formula & case & theory & remark & activation barrier for moving 10 Å from the ground-state site [eV] \\
\hline
interstitial Ca in 42% H a-SiC:H & charge 0, mean over cells & HSE06 on r²SCAN geometries & not checked against measurements; the glass is a bond-switching model; a lower path may be missing & 2.77 \\
Mg_i in amorphous TiO$_{2}$ & charge +2, mean over cells & DD-PBE0 on r²SCAN geometries & not checked against measurements; a learned potential made the glass & 2.33 \\
Mo_i in amorphous GeSe$_{2}$ & charge 0, mean over cells & DD-PBE0 on r²SCAN geometries & not checked against measurements; a learned potential made the glass; an electronic state is unsure; the guest binds to a flaw of the glass in some cells; a lower path may be missing; a saddle is unconfirmed & 3.50 \\
Na_i in amorphous CaMgSi$_{2}$O$_{6}$ & charge 0, mean over cells & r²SCAN+rVV10 on r²SCAN geometries & not checked against measurements; a learned potential made the glass; charge or spin leaves the guest in some cells & 2.17 \\
an extra K atom in amorphous SiOCN with 11% H & charge +1, mean over cells & DD-PBE0 on r²SCAN geometries & not checked against measurements; the glass is a bond-switching model & 1.06 \\
Mn_i in amorphous SiO$_{2}$ & charge +1, mean over cells & r²SCAN+rVV10 on r²SCAN geometries & the same calculation in r2SCAN missed its lab check; a learned potential made the glass & 0.65 \\
an extra Cs atom in organosilicate glass (SiCOH) with CH2 as a quarter of its bridges & charge +1, mean over cells & PBEsol on r²SCAN geometries & not checked against measurements; the glass is a bond-switching model; a lower path may be missing & 1.35 \\
single In impurity atom in a borosilicate glass of composition four B to 15 Si & charge +1, mean over cells & PBEsol on r²SCAN geometries & not checked against measurements; the glass is a bond-switching model & 0.69 \\
interstitial Cu in organosilicate glass (SiCOH) with a CH3/Si ratio of 2/3 & charge 0, mean over cells & DD-PBE0 on r²SCAN geometries & not checked against measurements; the glass is a bond-switching model; charge or spin leaves the guest in some cells; a lower path may be missing & 1.22 \\
Cu_i in amorphous WO$_{3}$ & charge +2, mean over cells & r²SCAN+rVV10 on r²SCAN geometries & not checked against measurements; a learned potential made the glass; a lower path may be missing & 1.88 \\
one Ru interstitial in porous carbon-doped oxide (SiCOH) with a methyl-to-Si ratio of 2/3 & charge +1, mean over cells & r²SCAN+rVV10 on r²SCAN geometries & not checked against measurements; the glass is a bond-switching model; a saddle is unconfirmed & 0.95 \\
Al_i in amorphous Ga$_{2}$O$_{3}$ & charge +1, mean over cells & HSE06 on r²SCAN geometries & not checked against measurements; a learned potential made the glass; charge or spin leaves the guest in some cells; an electronic state is unsure; a lower path may be missing & 3.66 \\
interstitial In solute atom in hydrogen-containing amorphous silicon nitride (SiN:H, 20% H) & charge +1, mean over cells & HSE06 on r²SCAN geometries & not checked against measurements; the glass is a bond-switching model; the guest binds to a flaw of the glass in some cells & 2.35 \\
one excess Mg atom in hydrogenated a-Si with 10% H & charge 0, mean over cells & DD-PBE0 on r²SCAN geometries & not checked against measurements; a learned potential made the glass; a saddle is unconfirmed; charge or spin leaves the guest in some cells; an electronic state is unsure; may be too low, as a lower state was found & 1.96 \\
interstitial Co in organosilicate glass (SiCOH) with a CH3/Si ratio of 2/3 & charge +1, mean over cells & r2SCAN meta-GGA & not checked against measurements; the glass is a bond-switching model & 0.78 \\
extra Co atom in fluorosilicate glass (SiOF) with 7% F & charge 0, mean over cells & DD-PBE0 on r²SCAN geometries & not checked against measurements; the glass is a bond-switching model; an electronic state is unsure & 1.55 \\